First-principles data

Calculations on Cu3CoMo4Nb4Ti4 (space group P-43m) with HISS (remark: doubtful: it includes the strain energy of another functional's geometry) yield an energy of mixing from TiNbMoCo and TiNbMoCu in the F-43m structure of -50.06 meV/atom.